DFT-r2SCAN predicts that YZn3 [Pnma] has a transport spin polarization (negative if minority spins dominate) of 0.0 %, a lowest intraband plasma frequency over all polarization directions of 3.19 eV, a highest Drude plasma frequency along any direction of 4.23 eV, a product of bulk resistivity and electron mean free path of 17.7 10⁻¹⁶ Ω m², a resistivity × electron MFP, best axis of 14.0 10⁻¹⁶ Ω m² and a resistivity times electron mean free path along the axis where the product is largest of 25.2 10⁻¹⁶ Ω m².
r2SCAN+rVV10 gives La3Si2I2 [Immm] a transport spin polarization (negative if minority spins dominate) of 0.0 %, a root-mean-square Fermi speed ⟨v_F²⟩^(1/2) of 5.08 10⁵ m/s, a lowest intraband plasma frequency over all polarization directions of 0.33 eV, a product of bulk resistivity and electron mean free path of 54.0 10⁻¹⁶ Ω m², a resistivity × electron MFP, best axis of 24.4 10⁻¹⁶ Ω m² and an ωp,max of 3.24 eV.
r2SCAN+rVV10 gives Nb4C3 [R-3m] a transport spin polarization (negative if minority spins dominate) of 0.0 %, a root-mean-square Fermi speed ⟨v_F²⟩^(1/2) of 4.79 10⁵ m/s, a lowest intraband plasma frequency over all polarization directions of 2.47 eV, a product of bulk resistivity and electron mean free path of 20.4 10⁻¹⁶ Ω m², a resistivity × electron MFP, best axis of 16.6 10⁻¹⁶ Ω m² and a resistivity times electron mean free path along the axis where the product is largest of 37.5 10⁻¹⁶ Ω m².
DFT-r2SCAN gives SnNb5Se8 [C2/m] a transport spin polarization (negative if minority spins dominate) of 0.0 %, a lowest intraband plasma frequency over all polarization directions of 0.86 eV, a highest Drude plasma frequency along any direction of 2.53 eV, a product of bulk resistivity and electron mean free path of 47.9 10⁻¹⁶ Ω m², a resistivity × electron MFP, best axis of 25.1 10⁻¹⁶ Ω m² and a resistivity times electron mean free path along the axis where the product is largest of 155.1 10⁻¹⁶ Ω m².
r2SCAN+rVV10 gives Nb2PTe2 [R-3m] a transport spin polarization (negative if minority spins dominate) of 0.0 %, a root-mean-square Fermi speed ⟨v_F²⟩^(1/2) of 5.01 10⁵ m/s, a lowest intraband plasma frequency over all polarization directions of 0.64 eV, a product of bulk resistivity and electron mean free path of 21.8 10⁻¹⁶ Ω m², a resistivity × electron MFP, best axis of 14.7 10⁻¹⁶ Ω m² and a resistivity times electron mean free path along the axis where the product is largest of 528.2 10⁻¹⁶ Ω m².
DFT-r2SCAN gives Y2Mg2Ru [I4/mmm] a transport spin polarization (negative if minority spins dominate) of 0.0 %, a lowest intraband plasma frequency over all polarization directions of 4.08 eV, a highest Drude plasma frequency along any direction of 5.11 eV, a product of bulk resistivity and electron mean free path of 16.2 10⁻¹⁶ Ω m², a resistivity × electron MFP, best axis of 11.6 10⁻¹⁶ Ω m² and a resistivity times electron mean free path along the axis where the product is largest of 20.2 10⁻¹⁶ Ω m².
r2SCAN+rVV10 predicts that BiPtTe [P3m1] has a transport spin polarization (negative if minority spins dominate) of 0.0 %, a root-mean-square Fermi speed ⟨v_F²⟩^(1/2) of 8.59 10⁵ m/s, a lowest intraband plasma frequency over all polarization directions of 4.69 eV, a product of bulk resistivity and electron mean free path of 13.3 10⁻¹⁶ Ω m², a resistivity × electron MFP, best axis of 11.3 10⁻¹⁶ Ω m² and a resistivity times electron mean free path along the axis where the product is largest of 20.3 10⁻¹⁶ Ω m².
r2SCAN+rVV10 predicts that Y3C4Cl2 [C2/m] has a transport spin polarization (negative if minority spins dominate) of 0.0 %, a root-mean-square Fermi speed ⟨v_F²⟩^(1/2) of 5.92 10⁵ m/s, a lowest intraband plasma frequency over all polarization directions of 0.37 eV, a product of bulk resistivity and electron mean free path of 25.6 10⁻¹⁶ Ω m², a resistivity × electron MFP, best axis of 14.7 10⁻¹⁶ Ω m² and a highest Drude plasma frequency along any direction of 4.76 eV.
DFT-r2SCAN predicts that SrCu2P2 [I4/mmm] has a transport spin polarization (negative if minority spins dominate) of 0.0 %, a lowest intraband plasma frequency over all polarization directions of 2.46 eV, a highest Drude plasma frequency along any direction of 2.51 eV, a product of bulk resistivity and electron mean free path of 37.8 10⁻¹⁶ Ω m², a resistivity × electron MFP, best axis of 34.7 10⁻¹⁶ Ω m² and a resistivity times electron mean free path along the axis where the product is largest of 39.6 10⁻¹⁶ Ω m².
DFT-r2SCAN gives LaPdBi2 [P4/nmm] a transport spin polarization (negative if minority spins dominate) of 0.0 %, a lowest intraband plasma frequency over all polarization directions of 2.37 eV, a highest Drude plasma frequency along any direction of 4.55 eV, a product of bulk resistivity and electron mean free path of 18.2 10⁻¹⁶ Ω m², a resistivity × electron MFP, best axis of 14.0 10⁻¹⁶ Ω m² and a resistivity times electron mean free path along the axis where the product is largest of 45.0 10⁻¹⁶ Ω m².
r2SCAN+rVV10 gives LiBaGe2 [Pnma] a transport spin polarization (negative if minority spins dominate) of 0.0 %, a root-mean-square Fermi speed ⟨v_F²⟩^(1/2) of 6.16 10⁵ m/s, a lowest intraband plasma frequency over all polarization directions of 0.90 eV, a product of bulk resistivity and electron mean free path of 38.1 10⁻¹⁶ Ω m², a resistivity × electron MFP, best axis of 23.9 10⁻¹⁶ Ω m² and a resistivity times electron mean free path along the axis where the product is largest of 321.9 10⁻¹⁶ Ω m².
r2SCAN+rVV10 predicts that Cs3Zr4Se8 [R-3m] has a transport spin polarization (negative if minority spins dominate) of 0.0 %, a root-mean-square Fermi speed ⟨v_F²⟩^(1/2) of 4.94 10⁵ m/s, a lowest intraband plasma frequency over all polarization directions of 0.80 eV, a product of bulk resistivity and electron mean free path of 28.4 10⁻¹⁶ Ω m², a resistivity × electron MFP, best axis of 19.4 10⁻¹⁶ Ω m² and a resistivity times electron mean free path along the axis where the product is largest of 372.8 10⁻¹⁶ Ω m².
DFT-r2SCAN predicts that BaNiPbSn3 [Cmcm] has a transport spin polarization (negative if minority spins dominate) of 0.0 %, a lowest intraband plasma frequency over all polarization directions of 3.93 eV, a highest Drude plasma frequency along any direction of 4.51 eV, a product of bulk resistivity and electron mean free path of 17.3 10⁻¹⁶ Ω m², a resistivity × electron MFP, best axis of 15.7 10⁻¹⁶ Ω m² and a resistivity times electron mean free path along the axis where the product is largest of 19.8 10⁻¹⁶ Ω m².
DFT-r2SCAN gives Cs2Nb3Sn5Br [P-3m1] a transport spin polarization (negative if minority spins dominate) of 3 %, a lowest intraband plasma frequency over all polarization directions of 0.05 eV, a highest Drude plasma frequency along any direction of 3.68 eV, a product of bulk resistivity and electron mean free path of 34.5 10⁻¹⁶ Ω m², a resistivity × electron MFP, best axis of 23.0 10⁻¹⁶ Ω m² and a root-mean-square Fermi speed ⟨v_F²⟩^(1/2) of 6.07 10⁵ m/s.
r2SCAN+rVV10 predicts that TlYO [P4/nmm] has a transport spin polarization (negative if minority spins dominate) of 0.0 %, a root-mean-square Fermi speed ⟨v_F²⟩^(1/2) of 7.51 10⁵ m/s, a lowest intraband plasma frequency over all polarization directions of 1.13 eV, a product of bulk resistivity and electron mean free path of 17.1 10⁻¹⁶ Ω m², a resistivity × electron MFP, best axis of 11.8 10⁻¹⁶ Ω m² and a resistivity times electron mean free path along the axis where the product is largest of 165.7 10⁻¹⁶ Ω m².
DFT-r2SCAN gives Ca3Hg4Po [P-3m1] a transport spin polarization (negative if minority spins dominate) of 0.0 %, a lowest intraband plasma frequency over all polarization directions of 0.29 eV, a highest Drude plasma frequency along any direction of 3.83 eV, a product of bulk resistivity and electron mean free path of 36.4 10⁻¹⁶ Ω m², a resistivity × electron MFP, best axis of 24.4 10⁻¹⁶ Ω m² and a root-mean-square Fermi speed ⟨v_F²⟩^(1/2) of 6.08 10⁵ m/s.
DFT-r2SCAN gives Pt5PbGe [P4/mmm] a transport spin polarization (negative if minority spins dominate) of 0.0 %.
DFT-r2SCAN gives Ca5Pt3 [I4/mcm] a transport spin polarization (negative if minority spins dominate) of 0.0 %, a lowest intraband plasma frequency over all polarization directions of 2.52 eV, a highest Drude plasma frequency along any direction of 2.94 eV, a product of bulk resistivity and electron mean free path of 34.3 10⁻¹⁶ Ω m², a resistivity × electron MFP, best axis of 27.8 10⁻¹⁶ Ω m² and a resistivity times electron mean free path along the axis where the product is largest of 38.9 10⁻¹⁶ Ω m².
DFT-r2SCAN gives La3Pd4Si4 [Immm] a transport spin polarization (negative if minority spins dominate) of 0.0 %, a lowest intraband plasma frequency over all polarization directions of 2.55 eV, a highest Drude plasma frequency along any direction of 3.91 eV, a product of bulk resistivity and electron mean free path of 17.3 10⁻¹⁶ Ω m², a resistivity × electron MFP, best axis of 13.2 10⁻¹⁶ Ω m² and a resistivity times electron mean free path along the axis where the product is largest of 29.8 10⁻¹⁶ Ω m².
DFT-r2SCAN gives InHf4N3 [P63/mmc] a transport spin polarization (negative if minority spins dominate) of 0.0 %, a lowest intraband plasma frequency over all polarization directions of 2.87 eV, a highest Drude plasma frequency along any direction of 2.87 eV, a product of bulk resistivity and electron mean free path of 28.1 10⁻¹⁶ Ω m², a resistivity × electron MFP, best axis of 27.8 10⁻¹⁶ Ω m² and a resistivity times electron mean free path along the axis where the product is largest of 28.7 10⁻¹⁶ Ω m².
r2SCAN+rVV10 predicts that K2NbMo5S6 [Pm] has a transport spin polarization (negative if minority spins dominate) of 0.0 %, a root-mean-square Fermi speed ⟨v_F²⟩^(1/2) of 3.73 10⁵ m/s, a lowest intraband plasma frequency over all polarization directions of 0.25 eV, a product of bulk resistivity and electron mean free path of 63.6 10⁻¹⁶ Ω m², a resistivity × electron MFP, best axis of 21.9 10⁻¹⁶ Ω m² and an ωp,max of 3.29 eV.
DFT-r2SCAN predicts that TiB12 [Fm-3m] has a transport spin polarization (negative if minority spins dominate) of 0.0 %, a lowest intraband plasma frequency over all polarization directions of 5.70 eV, a highest Drude plasma frequency along any direction of 5.70 eV, a product of bulk resistivity and electron mean free path of 13.0 10⁻¹⁶ Ω m², a resistivity × electron MFP, best axis of 13.0 10⁻¹⁶ Ω m² and a resistivity times electron mean free path along the axis where the product is largest of 13.0 10⁻¹⁶ Ω m².
r2SCAN+rVV10 gives Y2IrC2 [I4/mmm] a transport spin polarization (negative if minority spins dominate) of 0.0 %, a root-mean-square Fermi speed ⟨v_F²⟩^(1/2) of 3.37 10⁵ m/s, a lowest intraband plasma frequency over all polarization directions of 2.85 eV, a product of bulk resistivity and electron mean free path of 17.5 10⁻¹⁶ Ω m², a resistivity × electron MFP, best axis of 12.1 10⁻¹⁶ Ω m² and a resistivity times electron mean free path along the axis where the product is largest of 22.4 10⁻¹⁶ Ω m².
r2SCAN+rVV10 predicts that Nb7B4C4 [Immm] has a transport spin polarization (negative if minority spins dominate) of 0.0 %, a root-mean-square Fermi speed ⟨v_F²⟩^(1/2) of 5.45 10⁵ m/s, a lowest intraband plasma frequency over all polarization directions of 1.79 eV, a product of bulk resistivity and electron mean free path of 21.0 10⁻¹⁶ Ω m², a resistivity × electron MFP, best axis of 14.0 10⁻¹⁶ Ω m² and a resistivity times electron mean free path along the axis where the product is largest of 69.8 10⁻¹⁶ Ω m².
r2SCAN+rVV10 predicts that Th3C5 [C2] has a transport spin polarization (negative if minority spins dominate) of 0.0 %, a root-mean-square Fermi speed ⟨v_F²⟩^(1/2) of 5.94 10⁵ m/s, a lowest intraband plasma frequency over all polarization directions of 2.83 eV, a product of bulk resistivity and electron mean free path of 16.2 10⁻¹⁶ Ω m², a resistivity × electron MFP, best axis of 11.3 10⁻¹⁶ Ω m² and a resistivity times electron mean free path along the axis where the product is largest of 33.4 10⁻¹⁶ Ω m².
DFT-r2SCAN predicts that YAlGe [Cmcm] has a transport spin polarization (negative if minority spins dominate) of 0.0 %, a lowest intraband plasma frequency over all polarization directions of 3.38 eV, a highest Drude plasma frequency along any direction of 4.76 eV, a product of bulk resistivity and electron mean free path of 21.1 10⁻¹⁶ Ω m², a lowest principal value of the ρλ tensor of 15.3 10⁻¹⁶ Ω m² and a resistivity times electron mean free path along the axis where the product is largest of 30.0 10⁻¹⁶ Ω m².
r2SCAN+rVV10 predicts that ScHfI6 [R3] has a transport spin polarization (negative if minority spins dominate) of 100 %, a root-mean-square Fermi speed ⟨v_F²⟩^(1/2) of 1.40 10⁵ m/s, a lowest intraband plasma frequency over all polarization directions of 0.45 eV, a product of bulk resistivity and electron mean free path of 76.8 10⁻¹⁶ Ω m², a resistivity × electron MFP, best axis of 56.1 10⁻¹⁶ Ω m² and a resistivity times electron mean free path along the axis where the product is largest of 295.7 10⁻¹⁶ Ω m².
DFT-r2SCAN gives A15 Nb3Bi a transport spin polarization (negative if minority spins dominate) of 0.0 %.
DFT-r2SCAN predicts that PaUCo2 [C2] has a transport spin polarization (negative if minority spins dominate) of 0.0 %, a lowest intraband plasma frequency over all polarization directions of 2.48 eV, a highest Drude plasma frequency along any direction of 2.78 eV, a product of bulk resistivity and electron mean free path of 18.5 10⁻¹⁶ Ω m², a resistivity × electron MFP, best axis of 16.0 10⁻¹⁶ Ω m² and a resistivity times electron mean free path along the axis where the product is largest of 20.4 10⁻¹⁶ Ω m².
r2SCAN+rVV10 predicts that Ac3ZrBi2Sb3 [P63/mcm] has a transport spin polarization (negative if minority spins dominate) of 0.0 %, a root-mean-square Fermi speed ⟨v_F²⟩^(1/2) of 5.76 10⁵ m/s, a lowest intraband plasma frequency over all polarization directions of 1.56 eV, a product of bulk resistivity and electron mean free path of 41.9 10⁻¹⁶ Ω m², a resistivity × electron MFP, best axis of 21.5 10⁻¹⁶ Ω m² and a resistivity times electron mean free path along the axis where the product is largest of 79.2 10⁻¹⁶ Ω m².
DFT-r2SCAN predicts that LaNb4O6 [P4/mmm] has a transport spin polarization (negative if minority spins dominate) of 0.0 %, a lowest intraband plasma frequency over all polarization directions of 2.04 eV, a highest Drude plasma frequency along any direction of 3.69 eV, a product of bulk resistivity and electron mean free path of 19.3 10⁻¹⁶ Ω m², a resistivity × electron MFP, best axis of 15.5 10⁻¹⁶ Ω m² and a resistivity times electron mean free path along the axis where the product is largest of 37.7 10⁻¹⁶ Ω m².
DFT-r2SCAN predicts that TaPdSi [Pnma] has a transport spin polarization (negative if minority spins dominate) of 0.0 %, a lowest intraband plasma frequency over all polarization directions of 2.53 eV, a highest Drude plasma frequency along any direction of 2.98 eV, a product of bulk resistivity and electron mean free path of 19.2 10⁻¹⁶ Ω m², a resistivity × electron MFP, best axis of 16.9 10⁻¹⁶ Ω m² and a resistivity times electron mean free path along the axis where the product is largest of 23.3 10⁻¹⁶ Ω m².